Simulation summary

compound; symmetry; method; V/N [Å³ per atom]
SrRu2As2; I4/mmm; HSEsol; 18.7